Computed values

| Compound | Space group | System | Functional | Remark | Result |
|---|---|---|---|---|---|
| SrAu₃Zn₂ | P6/mmm | - | AM05 | - | average DOS within approximately ±0.2 eV of the Fermi level 0.386 states/eV per atom |
| MnAg8 | I4/mmm | - | r²SCAN | not the ground state | average DOS within approximately ±0.2 eV of the Fermi level 0.309 states/eV per atom; spin polarisation of the electronic states near the Fermi level -16.36 %; maximum atom-resolved spin moment 4.496 μ_B |
| IrRh₃ | Cmmm | - | DFT-LDA | - | average DOS within approximately ±0.2 eV of the Fermi level 1.182 states/eV per atom; ⟨vF⟩ 5.387 10⁵ m/s |
| Ag2RhCu | P4mm | on the lattice of Ir2RhCu | optB88-vdW | - | average DOS within approximately ±0.2 eV of the Fermi level 0.928 states/eV per atom; ⟨vF⟩ 3.312 10⁵ m/s |
| ordered Cd₀.₄Zn₀.₆ | P3̄m1 | - | SOGGA | - | average DOS within approximately ±0.2 eV of the Fermi level 0.220 states/eV per atom |
| Sn₃Pb₃Si₂ | P3m1 | -0.5% biaxial strain in the (0001) plane | MS1 | - | average DOS within approximately ±0.2 eV of the Fermi level 0.211 states/eV per atom; strain energy 0.320 meV per atom; average of the two in-plane principal stresses (tension taken as positive) -0.334 GPa |
| HfSn3Zr4N2 | Fmmm | - | DFT-LDA | - | average DOS within approximately ±0.2 eV of the Fermi level 0.717 states/eV per atom |
| TaVC₂ | Pmmn | - | TM | - | average DOS within approximately ±0.2 eV of the Fermi level 0.448 states/eV per atom |
| GaAlPN | Pmm2 | - | GGA-PBEsol | - | average DOS within approximately ±0.2 eV of the Fermi level 0.098 states/eV per atom; GH 64.02 GPa; Hill-averaged Young's modulus 163.3 GPa; Poisson's ratio (Voigt–Reuss–Hill average) 0.276; empirically predicted hardness HV 9.666 GPa; isotropic aggregate VP 7.280 km s⁻¹ |
| MgY₂S₃ | P3̄m1 | - | GGA-PBEsol | - | average DOS within approximately ±0.2 eV of the Fermi level 0.275 states/eV per atom; GH 48.52 GPa; Hill-averaged Young's modulus 123.4 GPa; elastic stiffness coefficient c11 147.7 GPa; elastic stiffness coefficient c12 51.29 GPa; elastic stiffness coefficient c13 68.72 GPa |
| BiTeO | I4/mmm | on the lattice of BiSeO | BEEF-vdW | - | average DOS within approximately ±0.2 eV of the Fermi level 0.084 states/eV per atom |
| ZrAg₅O₃ | P31m | - | vdW-DF2 | - | average DOS within approximately ±0.2 eV of the Fermi level 0.170 states/eV per atom |
| AuZn | P2₁3 | - | DFT-LDA | doubtful: the k-mesh, or the interpolation on it, may be too coarse | average DOS within approximately ±0.2 eV of the Fermi level 0.229 states/eV per atom |
| Hf2TiN | Immm | - | r²SCAN | - | average DOS within approximately ±0.2 eV of the Fermi level 0.497 states/eV per atom; ⟨vF⟩ 3.751 10⁵ m/s; isotropically averaged Drude plasma energy 3.675 eV; ⟨ρλ⟩ (orientational average) 16.34 10⁻¹⁶ Ω m² |
| GeSiC | Imm2 | -1.5% uniaxial strain along [100] | WC | - | average DOS within approximately ±0.2 eV of the Fermi level 0.184 states/eV per atom |
| YGa | Cmcm | - | r²SCAN | - | average DOS within approximately ±0.2 eV of the Fermi level 0.740 states/eV per atom |
| GaAlNSb | P4̄m2 | - | HSE | - | average DOS within approximately ±0.2 eV of the Fermi level 0.259 states/eV per atom |
| BaMn₂SbAs | I4mm | - | HSE | not the ground state; doubtful: it relaxed to a cell whose proportions differ from the given one's by over 8% | average DOS within approximately ±0.2 eV of the Fermi level 0.134 states/eV per atom; spin polarisation of the electronic states near the Fermi level -9.51 %; maximum atom-resolved spin moment 4.566 μ_B |
| ZrPd₃ | I4/mmm | - | HSE | - | average DOS within approximately ±0.2 eV of the Fermi level 0.276 states/eV per atom; ⟨vF⟩ 6.751 10⁵ m/s; GH 74.09 GPa; Hill-averaged Young's modulus 195.4 GPa; elastic stiffness coefficient c11 238.1 GPa; elastic stiffness coefficient c12 154.6 GPa |
| HfV2N | P4/nmm | - | HSE | - | average DOS within approximately ±0.2 eV of the Fermi level 0.623 states/eV per atom |
| V₂Te | P4/nmm | - | DFT-LDA | - | average DOS within approximately ±0.2 eV of the Fermi level 0.862 states/eV per atom |
| La3AlO | P4/mmm | - | DFT-LDA | - | average DOS within approximately ±0.2 eV of the Fermi level 0.945 states/eV per atom |
| L12 Pt3Sn | Pm-3m | +0.5% biaxial strain in the (111) plane | HISS+SOC | - | average DOS within approximately ±0.2 eV of the Fermi level 0.260 states/eV per atom; ⟨vF⟩ 2.878 10⁵ m/s; strain energy 0.845 meV per atom; average of the two in-plane principal stresses (tension taken as positive) 1.665 GPa |
| LaAuGa₆ | P4/mmm | +2% biaxial strain in the (100) plane, other dimensions held | HSE | - | average DOS within approximately ±0.2 eV of the Fermi level 0.195 states/eV per atom; strain energy 8.688 meV per atom; average of the two in-plane principal stresses (tension taken as positive) 3.358 GPa |
| Hf₈Pd | I4/mmm | - | SG4 | - | average DOS within approximately ±0.2 eV of the Fermi level 1.170 states/eV per atom |
| BaPd₂Al | Pmmn | - | WC | doubtful | average DOS within approximately ±0.2 eV of the Fermi level 0.413 states/eV per atom |
| Zr₄PdAu | Cmmm | - | HSE | - | average DOS within approximately ±0.2 eV of the Fermi level 0.417 states/eV per atom; GH 54.04 GPa; Hill-averaged Young's modulus 142.2 GPa; Poisson's ratio (Voigt–Reuss–Hill average) 0.316; isotropic aggregate VP 4.723 km s⁻¹; S-wave velocity of the polycrystalline material 2.452 km s⁻¹ |
| ScNbC₂ | R3̄m | on the lattice of TiNbC2 | DFT-LDA | - | average DOS within approximately ±0.2 eV of the Fermi level 0.150 states/eV per atom |
| TiSnTaSe6 | P3m1 | - | vdW-DF3-opt2 | - | average DOS within approximately ±0.2 eV of the Fermi level 0.358 states/eV per atom |
| Sc₃SeS₂ | Immm | - | HSE | - | average DOS within approximately ±0.2 eV of the Fermi level 0.411 states/eV per atom; GH 54.21 GPa; Hill-averaged Young's modulus 137.9 GPa; Poisson's ratio (Voigt–Reuss–Hill average) 0.272; isotropic aggregate VP 6.424 km s⁻¹; S-wave velocity of the polycrystalline material 3.595 km s⁻¹ |
| ZrVW | P4/nmm | on the lattice of TiVW | vdW-DF2 | - | average DOS within approximately ±0.2 eV of the Fermi level 1.220 states/eV per atom |
| PdCu₅ | P6̄2m | on the lattice of PdZn5 | HSE03 | - | average DOS within approximately ±0.2 eV of the Fermi level 0.276 states/eV per atom |